Sn-alloyed SrTiO₃ perovskite with 5 Sn on the Ti sublattice per 8 formula units (single quasirandom atomic arrangement, relaxed to σij = 0) was studied in PBEsol (remark: not checked against measurements), where its total energy minus the combined energy of 0.375 SrTiO₃ and 0.625 SrSnO₃, each in the perovskite structure equals 35.7 meV per formula unit.